Computed values

[r²SCAN] LaO8P2Y (space group I-4m2, tetragonal), neutral vacancy on the P sublattice (site 1 of 2), cell size N_atoms = 36: calculated largest energy gap near the Fermi level = 2.825 eV, calculated highest occupied to lowest unoccupied eigenvalue gap = 1.036 eV
[optB86b-vdW] MnO3Zr (space group R-3, rhombohedral), neutral native Mn interstitial, cell size N_atoms = 40: calculated largest energy gap near the Fermi level = 0.896 eV, calculated highest occupied to lowest unoccupied eigenvalue gap = 0.000 eV
[PBE+D3(BJ)] P4SeS5 (space group Cm): B0 = 29 GPa
[LDA] Ga2AlAs3 (space group I-4m2), (100) surface, 4.1 Å film: surface energy = 0.70 J m-2
[PBE+D3(BJ)] Al3P2As (space group P3m1), Sb substituting for As, 1 in 4: calculated largest energy gap near the Fermi level = 0.968 eV, calculated highest occupied to lowest unoccupied eigenvalue gap = 0.968 eV
[r2SCAN+rVV10] ScSe2TaTe2 (space group P3m1, trigonal): DOS near EF (about ±0.4 eV) = 0.498 states/eV per atom
[PBE] AsCa4I2P (space group C2/m, monoclinic), (010) face, 6.5 Å thick layer: IP = 3.53 eV
[PBE+D3(BJ)] ordered W0.5Mo0.5S1.5Se0.5 (space group P3m1, trigonal), substitutional N impurity at the S site (site 5 of 6), 1 out of 18 (remark: doubtful): total spin magnetic moment of the cell = 0.117 Bohr magnetons, highest spin magnetic moment among all atomic sites = 0.023 Bohr magnetons
[SevenNet-l3i5 (machine-learned potential)] ordered Sn0.1Si0.4Ge0.5 (space group I-4, tetragonal), substitutional Ga impurity at the Si site, 1 out of 12: substitution energy E_sub = -0.08 eV
[optB88-vdW] Pt2S2TeSe, sheet (remark: doubtful): IP = 6.43 eV
[PET-MAD-S 1.6 (machine-learned potential)] AlAs3Ga5NP2 (space group Cm, monoclinic): V/N = 19.6 Å³ per atom
[SevenNet-0 (machine-learned potential)] GePtS2Se2 (space group P2/m, monoclinic), 2D sheet, thickness 1 layer (remark: doubtful: it includes the strain energy of another functional's geometry): enthalpy of formation = -0.31 eV atom⁻¹